Calculated properties

formula	case	theory	remark	activation enthalpy at 298 K relative to the separated reactants on the singlet surface [kJ mol⁻¹]
gas-phase protolysis Rh(MeCp)(chd) + HI → Rh(chd)I + MeCpH	MeCpH: 1-methylcyclopentadiene, chd: 1,3-cyclohexadiene	r2SCAN-D4//ωB97X-D3(BJ)	the same calculation in ωB97M-V missed its lab check on activation energies; the saddle lies below the separated products	27.4
the gas-phase protolysis Al(CH3)F2 + HF → AlF3 + CH4	-	PW6B95-D3(BJ)//ωB97X-D3(BJ)	the same calculation in ωB97M-V missed its lab check on activation energies	-22.2